Calculated properties

According to DFT (LDA), wurtzite AlN with Zn on 4.17% of the cation sites and Zr on 4.17% of the cation sites (stress-free, one quasi-random Al44Zn2Zr2N48 cell) has a κ⊥ (static, perpendicular to c, fixed strain) of 8.57 and an ε33^S (static) of 10.48. At the DFT (LDA) level, wurtzite AlN with 12.5% B on the cation sublattice (stress-free, one quasi-random Al42B6N48 cell) shows a κ⊥ (static, perpendicular to c, fixed strain) of 8.56 and an ε33^S (static) of 10.02. At the DFT-r2SCAN level, wurtzite GaN co-doped with Mg (8.33% of cation sites) and Zr (8.33% of cation sites) ((0001) film at -2% biaxial strain, one quasi-random Ga40Mg4Zr4N48 cell) (remark: not checked against measurements) shows a κ⊥ (static, perpendicular to c, fixed strain) of 9.78 and an ε33^S (static) of 11.79. According to DFT-PBEsol, hexagonal wurtzite GaN having Zn on 12.5% of its cation sites and compensating vacancies on 4.17% of its N sites (stress-free, one quasi-random Ga42Zn6N46 cell) (remark: not checked against measurements) has a κ⊥ (static, perpendicular to c, fixed strain) of 10.43 and an ε33^S (static) of 11.48. At the r2SCAN+rVV10 level, wurtzite AlN with 20.8% Sc on the cation sublattice (stress-free, one quasi-random Al38Sc10N48 cell) shows a κ⊥ (static, perpendicular to c, fixed strain) of 8.83 and an ε33^S (static) of 11.34. At the DFT-PBEsol level, wurtzite GaN with 4.17% Sc on the cation sublattice (stress-free, one quasi-random Ga46Sc2N48 cell) (remark: not checked against measurements) shows a κ⊥ (static, perpendicular to c, fixed strain) of 10.27 and an ε33^S (static) of 11.44. At the DFT-PBEsol level, wurtzite GaN with 12.5% Sc on the cation sublattice (stress-free, one quasi-random Ga42Sc6N48 cell) (remark: not checked against measurements) shows a κ⊥ (static, perpendicular to c, fixed strain) of 10.56 and an ε33^S (static) of 12.04. According to DFT-r2SCAN, wurtzite ZnO with 16.7% Mg on the cation sublattice ((0001) film at 0% biaxial strain, one quasi-random Zn40Mg8O48 cell) (remark: not checked against measurements) has a κ⊥ (static, perpendicular to c, fixed strain) of 8.00 and an ε33^S (static) of 8.92. According to DFT (LDA), wurtzite Al0.67Sc0.33N with 16.7% Y on the cation sublattice ((0001) film at +2% biaxial strain, one quasi-random Al24Sc16Y8N48 cell) (remark: not checked against measurements) has a κ⊥ (static, perpendicular to c, fixed strain) of 11.47 and an ε33^S (static) of 21.84. According to r2SCAN+rVV10, hexagonal wurtzite GaN having Be on 6.25% of its cation sites and compensating vacancies on 2.08% of its N sites (stress-free, one quasi-random Ga45Be3N47 cell) (remark: not checked against measurements) has a κ⊥ (static, perpendicular to c, fixed strain) of 9.59 and an ε33^S (static) of 10.53. According to DFT (LDA), wurtzite AlN with 16.7% In on the cation sublattice ((0001) film at +2% biaxial strain, one quasi-random Al40In8N48 cell) (remark: not checked against measurements) has a κ⊥ (static, perpendicular to c, fixed strain) of 9.12 and an ε33^S (static) of 10.60. At the DFT-PBEsol level, wurtzite BeO with 4.17% Zn on the cation sublattice (stress-free, one quasi-random Be46Zn2O48 cell) (remark: not checked against measurements) shows a κ⊥ (static, perpendicular to c, fixed strain) of 7.06, an ε33^S (static) of 7.87, a basal-plane high-frequency permittivity ε∞,11, 3 ∥ c of 3.18 and an extraordinary component of the high-frequency dielectric tensor, E ∥ c of 3.25. At the r2SCAN+rVV10 level, wurtzite ZnO with 50% Mg on the cation sublattice ((0001) film at +2% biaxial strain, one quasi-random Zn24Mg24O48 cell) (remark: not checked against measurements) shows a κ⊥ (static, perpendicular to c, fixed strain) of 6.89 and an ε33^S (static) of 8.63. According to DFT-PBEsol, wurtzite Al0.67Sc0.33N with 8.33% Gd on the cation sublattice (stress-free, one quasi-random Al28Sc16Gd4N48 cell) has a κ⊥ (static, perpendicular to c, fixed strain) of 10.80 and an ε33^S (static) of 14.98. At the DFT (LDA) level, wurtzite Al0.75Sc0.25N with C on 4.17% of the anion sites and O on 4.17% of the anion sites (stress-free, one quasi-random Al36Sc12C2N44O2 cell) shows a κ⊥ (static, perpendicular to c, fixed strain) of 9.50 and an ε33^S (static) of 14.96. According to DFT-PBEsol, wurtzite Al0.67Sc0.33N with Ga on 16.7% of the cation sites ((0001) film at -3% biaxial strain, one quasi-random Al24Sc16Ga8N48 cell) (remark: not checked against measurements) has a κ⊥ (static, perpendicular to c, fixed strain) of 10.04 and an ε33^S (static) of 11.94. According to r2SCAN+rVV10, wurtzite GaN co-doped with Ca (4.17% of cation sites) and Si (4.17% of cation sites) (stress-free, one quasi-random Ga44Ca2Si2N48 cell) (remark: not checked against measurements) has a κ⊥ (static, perpendicular to c, fixed strain) of 9.72 and an ε33^S (static) of 10.69. At the DFT-HSE06 level, wurtzite GaN with 4.17% Gd on the cation sublattice (stress-free, one quasi-random Ga46Gd2N48 cell) (remark: not checked against measurements) shows a κ⊥ (static, perpendicular to c, fixed strain) of 9.59 and an ε33^S (static) of 10.72. According to r2SCAN+rVV10, Al0.75Sc0.25N (wurtzite), Ge content 12.5% of cation sites, compensating cation vacancies 4.17% of cation sites (stress-free, one quasi-random Al28Sc12Ge6N48 cell) has a κ⊥ (static, perpendicular to c, fixed strain) of 9.51 and an ε33^S (static) of 14.73. At the DFT-r2SCAN level, Be,O-codoped wurtzite Al0.75Sc0.25N with 4.17% of the cation sites occupied by Be and 4.17% of the anion sites by O (stress-free, one quasi-random Al34Sc12Be2N46O2 cell) shows a κ⊥ (static, perpendicular to c, fixed strain) of 8.98 and an ε33^S (static) of 12.08. According to DFT-PBEsol, wurtzite AlN with Gd on 33.3% of the cation sites ((0001) film at +3% biaxial strain, one quasi-random Al32Gd16N48 cell) (remark: not checked against measurements) has a κ⊥ (static, perpendicular to c, fixed strain) of 12.07 and an ε33^S (static) of 16.20. At the DFT-r2SCAN level, GaN (wurtzite, P6_3mc) ((0001) film at 0% biaxial strain) (remark: not checked against measurements) shows a κ⊥ (static, perpendicular to c, fixed strain) of 9.61 and an ε33^S (static) of 10.63. At the DFT-r2SCAN level, wurtzite AlN co-doped with Ca (8.33% of cation sites) and Si (8.33% of cation sites) (stress-free, one quasi-random Al40Ca4Si4N48 cell) shows a κ⊥ (static, perpendicular to c, fixed strain) of 8.41 and an ε33^S (static) of 9.96. At the r2SCAN+rVV10 level, wurtzite Al0.75Sc0.25N with 16.7% La on the cation sublattice ((0001) film at +2% biaxial strain, one quasi-random Al28Sc12La8N48 cell) (remark: not checked against measurements) shows a κ⊥ (static, perpendicular to c, fixed strain) of 13.23 and an ε33^S (static) of 17.10.